First-principles data

the aqueous reaction H2O + Sn(OH)3(OGa(OH)2(H2O)) → Ga(OH)3(H2O) + Sn(OH)4, undissociated molecules at 1 mol/L in pure water, no explicit solvent | ωB97M-V/C-PCM//B3LYP-D4 (remark: checked against only a few measurements) | Gibbs energy of reaction at 25 °C: 2.8 kJ/mol
a single W adatom on Ru(0001) | r2SCAN+rVV10 (remark: this method missed its lab check on metal adatoms) | adsorption energy from the free atom (negative if bound): -6.839 eV
c-silicon, complex of boron on a lattice site and aluminum on a lattice site, charge -1, spin 1/2, about C3v symmetry, nucleus: Si with 1 B at 2.04 Å and 3 Si at 2.39 to 2.40 Å, 2.04 Å from the atom with the most spin, mean of 3 alike | DD-PBE0 on HSE06 geometries (remark: probably depends on the cell's size; rough, as it's sensitive to the k-mesh; the isotropic part lacks core polarization) | isotropic ²⁹Si hyperfine coupling a: 7.84 MHz | axial ²⁹Si hyperfine coupling b (A∥ = a + 2b): -1.62 MHz
Mo3Si [Pm-3n], randomly placed Si atoms on Mo sites, 6.2 per 100 lattice sites, or 8% of the Mo sites, atoms at rest, averaged over directions | LDA + Kubo-Greenwood on PBEsol geometries (remark: not checked against measurements) | residual resistivity: 75.6 μΩ cm | residual resistivity per defect concentration: 12 μΩ cm per % of sites
gaseous SiBr3I, name: tribromoiodosilane | binary-encounter-Bethe (BEB) theory on Hartree-Fock orbitals with an ωB97M-V threshold (remark: not checked against measurements) | total electron-impact ionization cross section at 70 eV: 18.9 Å² | total electron-impact ionization cross section at 100 eV: 17.6 Å² | total electron-impact ionization cross section at 200 eV: 13.0 Å² | total electron-impact ionization cross section at 500 eV: 7.22 Å² | total electron-impact ionization cross section at 1000 eV: 4.27 Å²
SiHMe3 adsorbed on bare C54-TiSi2(001), coverage 0.64 per nm², intact | r2SCAN+rVV10 (remark: the thin slab distorts; the surface is metastable, as it has a lower form; at best metastable, as a reacted form is lower in r2SCAN+rVV10) | net Bader charge on the adsorbate: -0.02 e | work function change on adsorption: -0.45 eV
a-HfO2 with an OH site density of 6.7 sites/nm², reaction O-[C4H12NSi]* + Hf(NMe2)4 → O-Hf(NMe2)3* + [C4H12NSi]NMe2 (Hf(NMe2)4 = tetrakis(dimethylamido)hafnium) at a full inhibitor layer of bis(dimethylamino)dimethylsilane (bound by SiMe2(NMe2)2 + H* → SiC4H12N* + C2H7N; 1.7 per nm²), 1.19 nm² cell, gas at 10 Pa | transition-state theory on r2SCAN+rVV10 (remark: not checked against measurements; a higher saddle may lie on the way; an unconfirmed saddle; one patch of a glass that a learned potential made; other bonds change too; with estimated vibrations) | log10 of the net rate per site in s⁻¹, ignoring competing reactions (150 °C): -20.4 | log10 of the net rate per site in s⁻¹, ignoring competing reactions (250 °C): -17.9 | log10 of the net rate per site in s⁻¹, ignoring competing reactions (350 °C): -16.3
reaction C2H6NO2⁺(aq) ⇌ C2H5NO2(aq) + H⁺(aq), ligand, in any protonation state: acetohydroxamate | ωB97M-V/SMD//B3LYP-D4 with 12 explicit outer waters plus a DLPNO-CCSD(T) correction found without them (remark: the method's mean absolute error on like measurements is 1.0 log units) | pKa at 25 °C: -0.1